DFT results

SCAN+rVV10 predicts that InGeGaTe3 (space group C2) has a density of electronic states g(E) within roughly 0.4 eV on either side of the Fermi level of 0.381 states/eV per atom. PBEsol gives lanthanum yttrium iron carbide (LaY3Fe4C4) (space group I4mm) a density of electronic states g(E) within roughly 0.4 eV on either side of the Fermi level of 0.856 states/eV per atom, a GH of 51.52 GPa, an isotropic Young's modulus in the Voigt–Reuss–Hill (VRH) scheme of 131.2 GPa, a single-crystal elastic constant C11 of 244.7 GPa, a single-crystal elastic constant C12 of 23.95 GPa and a single-crystal elastic constant C13 of 64.54 GPa. r2SCAN+rVV10+SOC gives calcium thallium iodide (CaTlI3) (space group P21/m) an atomic volume of 40.8 Å3/atom. HSE06 gives Sb2AlP2As (space group P-3m1) a lowest ω_opt(Γ) (< 0 if imaginary) of -119.2 1/cm. PBEsol gives Sc2HfIr2 (space group P-3m1) (remark: without LO-TO splitting) a highest phonon wavenumber at q = 0 (without LO–TO splitting) of 258 1/cm. r2SCAN-L predicts that MgZnGe2As4 (space group I-4) has an atomic volume of 23.8 Å3/atom. HSE06 predicts that lithium aluminum hydride (LiAlH2) (space group Cmcm) has an atomic volume of 13.4 Å3/atom. HSE06 predicts that AlIn3N2PAs (space group P1) has a theoretical band gap of 0.91 eV.